## HfTe₂(0001) slab [P3̄m1, no. 164]
r2SCAN+rVV10 results
electron work function: 4.89 eV

## La₂Pt₃Si₅ [Ibam, no. 72]
DFT-r2SCAN results
formation energy: -1.06 eV per atom

## SiTeY₂ [I4₁/amd, no. 141]
DFT-HSE06 results
net magnetic moment μ: 0.00 μ_B/atom

## ordered Mg₀.₄Cd₀.₆Te₀.₂S₀.₈ [Cm, no. 8], wavelength: 670, thickness: 2500, diameter: 30, bias: 5, gap: HSE06, bands: semilocal
HSE06, with r2SCAN's spin-orbit correction results
theoretical band gap energy Eg of the photodiode material: 1.82 eV

## BaCuLaS₃ [Pnma, no. 62]
DFT-HSE06 results
theoretical smallest direct gap: 1.97 eV
ρ: 5.08 g/cm³
formation energy with respect to competing phases: -47 meV/atom

## SrAg2SiS4 [I222], (010) surface
DFT-r2SCAN results
valence band maximum below the vacuum level: 5.46 eV

## chalcopyrite As₂GeMg
HISS results
theoretical HISS band gap: 1.88 eV
theoretical difference between the lowest direct and fundamental band gaps (E_dir − Eg) in HISS: 0.00 eV

## zincblende Ge₀.₅Si₀.₅(311) slab
DFT-r2SCAN results
remark: may be polar
surface energy σ: 1.53 J/m2